Calculations on iron germanide (Fe3Ge) (space group Pm-3m) with DFT-PBE yield a magnetic moment per atom of 1.57 μB/atom. In the lab, it shows a saturation moment per atom of 1.65 μB (cubic L1_2 (ε1), 0 K).
Calculations on Fe7Co (space group P2/m) with DFT-PBEsol yield a magnetic moment per atom of 2.21 μB/atom.
With PBE+U, we obtain for KBa2V3O9 (space group P-3m1) a magnetic moment per atom of 0.00 μB/atom.
With HSEsol, we obtain for titanium chromium oxide (TiCr3O6) (space group R3) a magnetic moment per atom of 0.20 μB/atom.
Calculations on gadolinium iron gallium germanide (Gd4FeGa6Ge6) (space group Im-3m) with PBE+U yield a magnetic moment per atom of 0.00 μB/atom.
Calculations on Cs6NiCdO2 (space group P-6m2) (-1% biaxial strain in the (10-10) plane) with DFT-PBEsol yield a magnetic moment per atom of 0.10 μB/atom.
Calculations on DyPtBi (space group F-43m) with DFT-PBE yield a magnetic moment per atom of 1.61 μB/atom.
With WC, we obtain for tantalum titanium oxide (TaTiO4) (space group Cmmm) (+0.75% biaxial strain in the (100) plane) a magnetic moment per atom of 0.11 μB/atom.
Calculations on potassium vanadium oxide (K4V2O5) (space group C2/c) with PBE+U yield a magnetic moment per atom of 0.00 μB/atom.
Calculations on bismuth ruthenium aluminum oxide (Bi2RuAlO6) (space group R-3) with vdW-DF-C09 yield a magnetic moment per atom of 0.10 μB/atom.
Calculations on FePtNi6 (space group P4/mmm) (-3% biaxial strain in the (001) plane) with WC yield a magnetic moment per atom of 0.81 μB/atom.
Calculations on K3PdCoO4 (space group Cmcm) with PBE+U yield a magnetic moment per atom of 0.00 μB/atom.
Calculations on NbMnCo3Cu3 intermetallic (space group P-4m2) with BLYP yield a magnetic moment per atom of 0.63 μB/atom.
With DFT-r2SCAN, we obtain for calcium scandium chromium oxide (Ca3ScCrO6) (space group R-3c) a magnetic moment per atom of 0.00 μB/atom.
Calculations on FeCo2 (space group R3m) (-1.5% biaxial strain in the (10-10) plane) with vdW-DF2 yield a magnetic moment per atom of 1.82 μB/atom.
Calculations on strontium hafnium manganese oxide (Sr3HfMn2O9) (space group P4mm) (-0.75% biaxial strain in the (001) plane) with DFT (LDA) yield a magnetic moment per atom of 0.00 μB/atom.
Calculations on SbMnSe3 (space group C2/m) with DFT-r2SCAN yield a magnetic moment per atom of 0.00 μB/atom.
Calculations on NiPSe3 (space group R3) (+1.5% biaxial strain in the (0001) plane, other dimensions held) with rev-vdW-DF2 yield a magnetic moment per atom of 0.00 μB/atom.
With DFT-PBEsol, we obtain for Mo3VS8 (space group P-6m2) a magnetic moment per atom of 0.06 μB/atom.
With DFT-r2SCAN, we obtain for NiAs-type MnSe (+1% biaxial strain in the (0001) plane) a magnetic moment per atom of 0.00 μB/atom.
With DFT-PBEsol, we obtain for tantalum manganese germanide (TaMnGe4) (space group C2/m) (+2.4% uniaxial strain along [010]) a magnetic moment per atom of 0.20 μB/atom.
With DFT-r2SCAN, we obtain for CoAl intermetallic (space group R-3m) a magnetic moment per atom of 0.54 μB/atom.
Calculations on LiCrS2 (space group C2/m) (+1% uniaxial strain along [001], other dimensions held) with DFT-PBEsol yield a magnetic moment per atom of 0.00 μB/atom.
With DFT-PBE, we obtain for cadmium iron telluride (CdFeTe2) (space group P-4m2) (+1% biaxial strain in the (001) plane) a magnetic moment per atom of 0.00 μB/atom.